Simulation summary

Crystal, Space group, Case, Method, Remark, Result
TiAg2Al5, "Pmma, No. 51", -, r2SCAN meta-GGA, -, E_f -0.2 eV/atom
Zn2InAlAs2S2, "P21, No. 4", -, G0W0 with spin-orbit coupling, -, computed band gap 2.0 eV
MnHf3Se7, "P-3, No. 147", -, r²SCAN+rVV10, -, density 7.16 g/cc; decomposition energy ΔEd (compound minus competing phases) 17 meV atom⁻¹; crystal binding energy relative to isolated atoms 5.27 eV/atom
K2Pt2Zn3C6, "P-3m1, No. 164", -, r²SCAN+rVV10, -, density 5.64 g/cc; decomposition energy ΔEd (compound minus competing phases) 101 meV atom⁻¹; crystal binding energy relative to isolated atoms 5.17 eV/atom; electronic DOS g(EF) 0.37 per eV per atom
DyZnAsO, "P63mc, No. 186", -, HSE06 hybrid DFT, 4f levels left out, computed band gap 1.9 eV
GaAl4N5, "Cmc21, No. 36", (110)-oriented surface, r2SCAN meta-GGA, -, surface formation energy 2.4 J/m2
Ba3Sc2Cr2As2O5, "I4/mmm, No. 139", point defect V_O^{0}, r2SCAN meta-GGA, -, net magnetic moment of the vacancy supercell relative to the pristine supercell 0.04 μB
Zn2SeS, "Pna21, No. 33", -, r2SCAN meta-GGA, -, average volume per atom 21 Å³ per atom